Computed values

Q: What does MACE-MPA-0 (machine-learned potential) give for Y₃CuS₆ (P1̄)?
A: The lowest q = 0 optical phonon frequency ν_opt (minus sign if imaginary) is 51.71 1/cm.

Q: What does rVV10 give for Cu2MnGa (Fm-3m)?
A: The calculated band gap is 0.00 eV.

Task: estimate the r2SCAN result for Co₄NiCu₃ (R3̄m).
Answer: average DOS within approximately ±0.2 eV of the Fermi level 0.794 states/eV per atom, spin polarization near the Fermi level -63.55 % and maximum site-projected spin moment 1.931 Bohr magnetons

Q: What does SCAN give for In₂GeS₅ (P1)?
A: The calculated Eg (direct) is 2.049 eV.

Q: What does WC give for BaAg₂SiS₃Se (P2₁)?
A: The calculated band gap is 0.67 eV.

Task: estimate the PET-OMAD-S (machine-learned potential) result for CsPbI3 (Cmcm) (+1.6% biaxial strain in the (001) plane).
Answer: strain energy Es 1.207 meV atom⁻¹ and avg. in-plane stress (+ = tension) 0.264 GPa

Q: What does PBEsol give for Tl2CdZnF6 (Fm-3m)?
A: The calculated Eg (direct) is 3.834 eV.

Task: estimate the BEEF-vdW result for ScAgLiAl (F4̄3m).
Answer: heat of formation -0.29 eV atom⁻¹

Q: What does PET-OMat-S (machine-learned potential) give for In₂Ga₃Al₂Sb₇ (R3m) (remark: without LO-TO splitting)?
A: The highest-frequency Γ mode without LO–TO splitting is 309 1/cm.

Q: What does PBEsol+DMFT give for LaCoPbN (P4/nmm)?
A: The largest persistent d-electron local moment in the paramagnet is 0.681 Bohr magnetons, the instantaneous d-shell moment (maximum over sites) is 1.499 Bohr magnetons and the quasiparticle mass enhancement 1/Z is 2.138.

Task: estimate the SevenNet-l3i5 (machine-learned potential) result for MgAl2SnO6 (R3).
Answer: GH 98.46 GPa, E_VRH 249.8 GPa, C11 346.9 GPa, C12 138.9 GPa, C13 91.47 GPa and C33 293.4 GPa

Q: What does r2SCAN give for HfTe₂ (P6₃mc)?
A: The average DOS within approximately ±0.2 eV of the Fermi level is 0.187 states/eV per atom.

Task: estimate the DD-RSH-CAM result for scheelite-type YVO₄ (I4₁/a).
Answer: calculated Eg (direct) 5.799 eV
In the lab, YVO4 (I41/amd) shows an optical gap of 4.0 eV (approximate absorption edge).

Task: estimate the r²SCAN+D3(BJ) result for GaAl2Te3 (C2/m).
Answer: CBM effective mass 0.36 mₑ

Task: estimate the rVV10 result for Sc₂Mo₂BC₂ (P1) (remark: doubtful: it includes the strain energy of another functional's geometry).
Answer: heat of formation -0.35 eV atom⁻¹

Q: What does PBEsol+DMFT give for MnB₂ (P6/mmm) (+2.4% [0001] uniaxial strain)?
A: The largest persistent d-electron local moment in the paramagnet is 1.631 Bohr magnetons and the instantaneous d-shell moment (maximum over sites) is 2.373 Bohr magnetons.

Q: What does MACE-MPA-0 (machine-learned potential) give for NbAl₅ (R32)?
A: The atomic volume is 15.8 Å^3/atom.

Q: What does GAM give for Nb₂Fe₃Co (P6₃/mmc) (under an applied pressure of 12 GPa)?
A: The average DOS within approximately ±0.4 eV of the Fermi level is 1.200 states/eV per atom, the spin polarization near the Fermi level is -1.17 % and the maximum site-projected spin moment is 2.420 Bohr magnetons.

Q: What does PBEsol give for AgHF₂ (P6₃/mmc)?
A: The calculated Eg (direct) is 1.438 eV.

Q: What does PET-OMat-S (machine-learned potential) give for IrCu₄Ag₄ (I4/mmm)?
A: The atomic volume is 14.8 Å^3/atom.

Task: estimate the HSE06 result for MgIn₂Se₄ (I4̄).
Answer: C33 44.26 GPa, C44 22.90 GPa, Poisson's ratio (Voigt–Reuss–Hill average) 0.268, speed of sound (longitudinal, polycrystalline) 3.251 km s⁻¹, transverse sound velocity vt of the polycrystalline aggregate 1.829 km s⁻¹ and elastic Debye temperature θD 197.3 K

Task: estimate the LDA result for Pd₂SnS₆ (C2/m).
Answer: absorption edge at α = 10 μm⁻¹ 1.018 eV, 589 nm reflectivity 52.90 %, refractive index n (λ = 589 nm) 3.823, k (589 nm) 3.035, refractive index n (λ = 193 nm) 1.845 and k (193 nm) 1.522

Q: What does r2SCAN give for MnNiSn (P63/mmc) (on the lattice of MnNiGe) (remark: doubtful)?
A: The atomic orbital magnetic moment (most magnetic element) is 0.009 Bohr magnetons.

Task: estimate the BEEF-vdW result for YNbGe (I4/mmm).
Answer: atomic volume 21.2 Å^3/atom

Q: What does PET-OMat-S (machine-learned potential) give for CoNiAl₂ (Amm2)?
A: The lowest q = 0 optical phonon frequency ν_opt (minus sign if imaginary) is 85.37 1/cm.

Q: What does PBEsol give for RuIrNi₄Si₆ (Pmm2)?
A: The atomic volume is 12.0 Å^3/atom.

Task: estimate the PBEsol result for Lu2MoWN6 (R3).
Answer: CBM effective mass 0.53 mₑ

Task: estimate the r2SCAN result for Li₂GaMnSe₄ (P2/m) (ferromagnetic configuration).
Answer: average DOS within approximately ±0.4 eV of the Fermi level 0.207 states/eV per atom, spin polarization near the Fermi level 81.71 % and maximum site-projected spin moment 3.886 Bohr magnetons

Q: What does HSE06+D3 give for C2H9N4O4P (Cc) (at 1 GPa) (remark: doubtful)?
A: The direction-averaged hole mass mh (harmonic mean) is 4.576 mₑ.

Task: estimate the r2SCAN result for ordered SnS₀.₂Te₀.₈ (R3̄m).
Answer: heat of formation -0.28 eV atom⁻¹

Q: What does HSE06 give for Pb₂CdSn₂S₅ (R3̄m)?
A: The atomic volume is 24.5 Å^3/atom.

Task: estimate the r2SCAN result for Mo₃PtB₄ (Pmmm).
Answer: average DOS within approximately ±0.2 eV of the Fermi level 0.448 states/eV per atom